We ran HSE06 on a F substitutional on O (F_O) in rubidium dihydrogen phosphite [P2_1/c] (at (0.45, 0.51, 0.85) on a 4e lattice site) (remark: further charges may be stable) and found that its transition level (+/-) above Ev is 4.91 eV and its transition level (+/-) below Ec is 3.19 eV.